Simulation summary

When a missing O atom neighboring a Ti-for-Mg substitution in rock-salt MgO (charge -1, spin 3/2, about C4v symmetry, nucleus: Mg with 5 O at 2.12 to 2.13 Å, 3.92 Å from the atom with the most spin) is calculated with DD-PBE0 on HSE06 geometries (remark: the isotropic part lacks core polarization), the isotropic HFCC of magnesium-25 is 5.48 MHz and the ²⁵Mg axial hyperfine parameter b (A∥ = a + 2b) is 0.18 MHz.